Computed values

Within PET-MAD-S 1.6 (machine-learned potential), HfZrCN (P3m1, no. 156) (3 + 3 superlattice) is found to have a heat of formation of -1.40 eV per atom.

Ag2Cu2NiPdSn2 (Pm, no. 6) (3 + 3 superlattice) was studied in DFT-PBEsol, where its average distance between Ni and its 12 nearest neighbours equals 2.765 Å and its average distance between Pd and its 12 nearest neighbours equals 2.821 Å.

An atomically thin sheet of CdF2 (two layers, parallel, F over F) was studied in DFT-HSE06, where its E_vac − E_CBM equals 4.72 eV.

Within DFT (LDA), TaWN2 (P-6m2, no. 187) is found to have an electronic density of states near the Fermi level (within about 0.4 eV) of 0.397 states/eV per atom.

Co2GeSi (P21/m, no. 11) was studied in DFT-PBE, where its atomic volume equals 12.5 Å³/atom.

NaBiTe2 (I41/amd, no. 141) was studied in DFT-PBEsol, where its conduction-band effective mass equals 0.06 m_0.

AlVSe2S2 (Pm, no. 6) (1 + 1 superlattice) was studied in PBE+D3(BJ), where its mass density equals 4.371 g/cm3, its mean nearest-neighbor separation equals 2.374 Å, its cell length a equals 5.762 Å, its unit cell dimension b equals 3.287 Å, its cell length c equals 6.017 Å and its lattice angle β of the conventional cell equals 90.56 °.

AgYF4 (R-3m, no. 166) was studied in DFT-PBE (remark: doubtful: it includes the strain energy of another functional's geometry), where its heat of formation equals -3.07 eV per atom.

Mo2As2O (R-3m, no. 166) was studied in DFT-PBEsol, where its atomic volume equals 19.5 Å³/atom.

Within DFT-PBEsol, Fe4PdPtNi2 (P4/mmm) (1 + 1 superlattice) is found to have an electronic density of states near the Fermi level (within about 0.4 eV) of 0.754 states/eV per atom, a DOS spin polarization near E_F of -37.38 % and a largest on-site spin moment of 2.799 Bohr magnetons.

An atomically thin sheet of WSSe was studied in DFT-PBE, where its calculated E_g equals 1.79 eV.

Within DFT-PBEsol, an atomically thin sheet of WSeTe (two layers, turned 180°, Te over W) is found to have a calculated minimum direct energy gap of 0.983 eV.